DFT results

DFT-PBE predicts that InGaAsSb (11-20) (space group R3m) (6.6 Å slab) has a computed band gap of 0.38 eV. DFT-PBEsol predicts that In2B4N3P3 (space group Cm) has a formation energy of -0.13 eV per atom.